DFT results

At the r²SCAN level, MgPd$_{2}$Sb (space group P4/mmm) shows a magnitude of the Pd quadrupole coupling constant of 77.6 MHz, a highest ν$_{NQR}$(Pd) of 22.7 MHz, a V$_{zz}$(Sb) of 8.55 ×10²¹ V/m², an electric field gradient asymmetry η at the antimony nucleus of 0.00, a magnitude of the Sb quadrupole coupling constant of 112 MHz and a highest ν$_{NQR}$(Sb) of 33.7 MHz. At the r²SCAN+U level, Ac$_{3}$Ni$_{2}$MnO$_{9}$ (space group P-3m1) shows a magnitude of the Mn quadrupole coupling constant of 0.798 MHz and a highest ν$_{NQR}$(Mn) of 0.239 MHz. At the r²SCAN level, Gd$_{2}$GeB$_{2}$O$_{8}$ (space group Pbcn) shows a magnitude of the Ge quadrupole coupling constant of 27.2 MHz, a highest ν$_{NQR}$(Ge) of 4.49 MHz, a V$_{zz}$(B) of -0.58 ×10²¹ V/m², an electric field gradient asymmetry η at the boron nucleus of 0.35, a magnitude of the B quadrupole coupling constant of 0.573 MHz and a highest ν$_{NQR}$(B) of 0.293 MHz. At the r²SCAN level, Hf2ZrGe (space group Cmcm) shows a magnitude of the Zr quadrupole coupling constant of 31.8 MHz, a highest ν$_{NQR}$(Zr) of 9.52 MHz, a V$_{zz}$(Ge) of 2.77 ×10²¹ V/m², an electric field gradient asymmetry η at the germanium nucleus of 0.40, a magnitude of the Ge quadrupole coupling constant of 13.1 MHz and a highest ν$_{NQR}$(Ge) of 2.16 MHz. According to r²SCAN, MnZn2Ga (space group I4/mmm) has a magnitude of the Zn quadrupole coupling constant of 2.21 MHz, a highest ν$_{NQR}$(Zn) of 0.663 MHz, a V$_{zz}$(Ga) of 8.28 ×10²¹ V/m², an electric field gradient asymmetry η at the gallium nucleus of 0.00, a magnitude of the Ga quadrupole coupling constant of 34.2 MHz and a highest ν$_{NQR}$(Ga) of 17.1 MHz. At the r²SCAN level, Li2BaSbH (space group Cmcm) shows a magnitude of the Ba quadrupole coupling constant of 64.7 MHz, a highest ν$_{NQR}$(Ba) of 36.4 MHz, a V$_{zz}$(Sb) of 7.34 ×10²¹ V/m², an electric field gradient asymmetry η at the antimony nucleus of 0.04, a magnitude of the Sb quadrupole coupling constant of 96.4 MHz and a highest ν$_{NQR}$(Sb) of 28.9 MHz. According to r²SCAN+U, CuTi2O2(PO4)2 (space group P21/c) has a magnitude of the Ti quadrupole coupling constant of 22.2 MHz, a highest ν$_{NQR}$(Ti) of 4.39 MHz, a V$_{zz}$(P) of -0.58 ×10²¹ V/m² and an electric field gradient asymmetry η at the phosphorus nucleus of 0.41. At the r²SCAN level, CsBC$_{3}$BrF$_{9}$ (space group P2$_{1}$3) shows a magnitude of the Br quadrupole coupling constant of 343 MHz and a highest ν$_{NQR}$(Br) of 172 MHz. At the r²SCAN+U level, Co-åkermanite (Ca$_{2}$CoSi$_{2}$O$_{7}$) shows a magnitude of the Co quadrupole coupling constant of 10.5 MHz, a highest ν$_{NQR}$(Co) of 2.26 MHz, a V$_{zz}$(Si) of 3.74 ×10²¹ V/m² and an electric field gradient asymmetry η at the silicon nucleus of 0.89. According to r²SCAN, SrMgBe$_{2}$F$_{8}$ (space group C2/m) has a magnitude of the Mg quadrupole coupling constant of 8.24 MHz, a highest ν$_{NQR}$(Mg) of 2.41 MHz, a V$_{zz}$(Be) of -0.176 ×10²¹ V/m², an electric field gradient asymmetry η at the beryllium nucleus of 0.03, a magnitude of the Be quadrupole coupling constant of 0.225 MHz and a highest ν$_{NQR}$(Be) of 0.112 MHz. At the r²SCAN+rVV10 level, C$_{14}$H$_{26}$N$_{2}$O$_{12}$Zn (space group P-1) shows a magnitude of the Zn quadrupole coupling constant of 11.7 MHz and a highest ν$_{NQR}$(Zn) of 3.29 MHz. According to r²SCAN, SrNbGe$_{3}$ (space group P6$_{3}$/mmc) has a magnitude of the Nb quadrupole coupling constant of 48.8 MHz, a highest ν$_{NQR}$(Nb) of 8.13 MHz, a V$_{zz}$(Ge) of 3.91 ×10²¹ V/m², an electric field gradient asymmetry η at the germanium nucleus of 0.45, a magnitude of the Ge quadrupole coupling constant of 18.5 MHz and a highest ν$_{NQR}$(Ge) of 3.04 MHz. According to r²SCAN, NaCa2ReN4 (space group Pmn21) has a magnitude of the Ca quadrupole coupling constant of 2.23 MHz, a highest ν$_{NQR}$(Ca) of 0.447 MHz, a V$_{zz}$(Re) of 20.0 ×10²¹ V/m², an electric field gradient asymmetry η at the rhenium nucleus of 0.41, a magnitude of the Re quadrupole coupling constant of 938 MHz and a highest ν$_{NQR}$(Re) of 273 MHz. According to r²SCAN, Sc$_{2}$Zn$_{2}$Ga (space group P4/mbm) has a magnitude of the Zn quadrupole coupling constant of 15.3 MHz, a highest ν$_{NQR}$(Zn) of 4.45 MHz, a V$_{zz}$(Ga) of 0.68 ×10²¹ V/m², an electric field gradient asymmetry η at the gallium nucleus of 0.00, a magnitude of the Ga quadrupole coupling constant of 2.80 MHz and a highest ν$_{NQR}$(Ga) of 1.40 MHz. At the r²SCAN level, Sc$_{3}$InO (space group Cmcm) shows a magnitude of the O quadrupole coupling constant of 0.524 MHz and a highest ν$_{NQR}$(O) of 0.143 MHz. At the r²SCAN+rVV10 level, β-Cu$_{2}$HgI$_{4}$ shows a magnitude of the I quadrupole coupling constant of 505 MHz and a highest ν$_{NQR}$(I) of 135 MHz. According to r²SCAN, YFeGe (space group I4/mmm) has a magnitude of the Ge quadrupole coupling constant of 17.7 MHz and a highest ν$_{NQR}$(Ge) of 2.95 MHz. According to r²SCAN, ErZrSb (space group I4/mmm) has a magnitude of the Sb quadrupole coupling constant of 26.1 MHz and a highest ν$_{NQR}$(Sb) of 7.82 MHz. At the r²SCAN+rVV10 level, NbVSe4 (space group P2/m) shows a magnitude of the V quadrupole coupling constant of 6.27 MHz and a highest ν$_{NQR}$(V) of 1.34 MHz. At the r²SCAN level, KMgVO4 (space group R-3) shows a magnitude of the Mg quadrupole coupling constant of 0.075 MHz, a highest ν$_{NQR}$(Mg) of 0.023 MHz, a V$_{zz}$(V) of -0.88 ×10²¹ V/m², an electric field gradient asymmetry η at the vanadium nucleus of 0.00, a magnitude of the V quadrupole coupling constant of 1.11 MHz and a highest ν$_{NQR}$(V) of 0.237 MHz. At the r²SCAN level, KNbWO$_{6}$ (space group Ima2) shows a magnitude of the Nb quadrupole coupling constant of 36.7 MHz, a highest ν$_{NQR}$(Nb) of 5.83 MHz, a V$_{zz}$(W) of 32.7 ×10²¹ V/m² and an electric field gradient asymmetry η at the tungsten nucleus of 0.02. According to r²SCAN, ordered Zr$_{0.5}$Ti$_{0.5}$O$_{2}$ (space group P2$_{1}$/c) has a magnitude of the Ti quadrupole coupling constant of 16.8 MHz and a highest ν$_{NQR}$(Ti) of 3.34 MHz. According to r²SCAN, MnRh$_{5}$S (space group P4/mmm) has a magnitude of the S quadrupole coupling constant of 4.07 MHz and a highest ν$_{NQR}$(S) of 2.04 MHz. According to r²SCAN+U, RbBaCrF$_{6}$ (space group Imma) has a magnitude of the Ba quadrupole coupling constant of 60.5 MHz, a highest ν$_{NQR}$(Ba) of 30.8 MHz, a V$_{zz}$(Cr) of 7.30 ×10²¹ V/m², an electric field gradient asymmetry η at the chromium nucleus of 0.00, a magnitude of the Cr quadrupole coupling constant of 26.5 MHz and a highest ν$_{NQR}$(Cr) of 13.2 MHz. According to r²SCAN, MnCo$_{2}$Ru (space group P4/mmm) has a magnitude of the Co quadrupole coupling constant of 12.3 MHz, a highest ν$_{NQR}$(Co) of 2.48 MHz, a V$_{zz}$(Ru) of -3.60 ×10²¹ V/m², an electric field gradient asymmetry η at the ruthenium nucleus of 0.00, a magnitude of the Ru quadrupole coupling constant of 40.0 MHz and a highest ν$_{NQR}$(Ru) of 12.0 MHz. At the r²SCAN level, Y$_{8}$ZnIn$_{3}$ (space group P6$_{3}$mc) shows a magnitude of the In quadrupole coupling constant of 61.7 MHz and a highest ν$_{NQR}$(In) of 9.72 MHz. According to r²SCAN, Nb$_{2}$VSn (space group P4$_{2}$/mmc) has a magnitude of the V quadrupole coupling constant of 0.546 MHz, a highest ν$_{NQR}$(V) of 0.117 MHz, a V$_{zz}$(Sn) of 4.14 ×10²¹ V/m² and an electric field gradient asymmetry η at the tin nucleus of 0.65. At the r²SCAN level, RbNaScF$_{5}$ (space group C2/c) shows a magnitude of the Na quadrupole coupling constant of 2.68 MHz, a highest ν$_{NQR}$(Na) of 1.34 MHz, a V$_{zz}$(Sc) of 2.82 ×10²¹ V/m², an electric field gradient asymmetry η at the scandium nucleus of 0.04, a magnitude of the Sc quadrupole coupling constant of 15.0 MHz and a highest ν$_{NQR}$(Sc) of 3.21 MHz. At the r²SCAN+U level, BaEr$_{2}$NiO$_{5}$ (space group Immm) shows a magnitude of the Ni quadrupole coupling constant of 53.2 MHz and a highest ν$_{NQR}$(Ni) of 26.6 MHz. At the r²SCAN level, Sr$_{2}$Ti$_{2}$SbAsOF$_{2}$ (space group I4mm) shows a magnitude of the Sb quadrupole coupling constant of 128 MHz, a highest ν$_{NQR}$(Sb) of 38.3 MHz, a V$_{zz}$(As) of -2.58 ×10²¹ V/m², an electric field gradient asymmetry η at the arsenic nucleus of 0.00, a magnitude of the As quadrupole coupling constant of 19.4 MHz and a highest ν$_{NQR}$(As) of 9.68 MHz. At the r²SCAN level, InAlRuO$_{6}$ (space group P-31c) shows a magnitude of the Al quadrupole coupling constant of 0.629 MHz, a highest ν$_{NQR}$(Al) of 0.189 MHz, a V$_{zz}$(Ru) of 3.14 ×10²¹ V/m², an electric field gradient asymmetry η at the ruthenium nucleus of 0.00, a magnitude of the Ru quadrupole coupling constant of 34.9 MHz and a highest ν$_{NQR}$(Ru) of 10.5 MHz. According to r²SCAN, Na$_{3}$Sc$_{3}$CrSe$_{8}$ (space group R-3m) has a magnitude of the Sc quadrupole coupling constant of 3.24 MHz, a highest ν$_{NQR}$(Sc) of 0.679 MHz, a V$_{zz}$(Cr) of -1.68 ×10²¹ V/m², an electric field gradient asymmetry η at the chromium nucleus of 0.00, a magnitude of the Cr quadrupole coupling constant of 6.09 MHz and a highest ν$_{NQR}$(Cr) of 3.04 MHz.